First-principles data

PET-MAD-S 1.6 (machine-learned potential) gives cubic BaGeF6 (Fm-3m, cubic) a compression modulus of 49 GPa. HISS gives orthorhombic ZrCoZn (Cmcm, orthorhombic) a compression modulus of 158 GPa. PBEsol predicts that triclinic AgSnCl3 (P1, triclinic) has a compression modulus of 14 GPa. SevenNet-0 (machine-learned potential) predicts that rhombohedral Sc6TeSe12 (R-3, rhombohedral) has a compression modulus of 56 GPa. HSE06 predicts that Nb2PtNi (P4/mmm) has a compression modulus of 229 GPa. PET-OMAD-S (machine-learned potential) gives Au2AgSn2 (P-3m1) a compression modulus of 78 GPa. HSE06 predicts that cubic TiNiZnIn (F-43m, cubic) has a compression modulus of 130 GPa. PBEsol gives rhombohedral RbAcSeTe (R3m, rhombohedral) a compression modulus of 28 GPa.